Calculations on the (11-20) surface of Cu2HfP2 (P-3m1) (9.4 Å film) with vdW-DF2 (remark: doubtful: it includes the strain energy of another functional's geometry) yield a surface formation energy of 0.96 J/m². Calculations on a (100) slab of MgIn2Ga2 (No. 127) (7.2 Å thick film) with BEEF-vdW (remark: doubtful: it includes the strain energy of another functional's geometry) yield a surface formation energy of 0.51 J/m². Calculations on a (11-20) slab of LiCeCu2P2 (No. 164) (4.0 Å thick film) with PBEsol yield a surface formation energy of 1.19 J/m². With HSE06, we obtain for a (010) slab of InAlPSb (No. 9) (12.7 Å thick film) a surface formation energy of 0.61 J/m². Calculations on the (010) surface of KZrSe2F (P21/m) (3.8 Å film) with HISS (remark: doubtful: it includes the strain energy of another functional's geometry) yield a surface formation energy of 0.39 J/m². With HSEsol, we obtain for a (11-20) slab of strontium hexafluorogermanate (No. 166) (10.7 Å thick film) (remark: doubtful: it includes the strain energy of another functional's geometry) a surface formation energy of 0.23 J/m². Calculations on a (100) slab of SrAuGa2Sn (No. 44) (4.4 Å thick film) with PET-MAD-S 1.6 (machine-learned potential) yield a surface formation energy of 0.72 J/m². Calculations on a (010) slab of CaAu3Sn3 (No. 11) (4.7 Å thick film) with r²SCAN+SOC (remark: doubtful: it includes the strain energy of another functional's geometry) yield a surface formation energy of 0.59 J/m².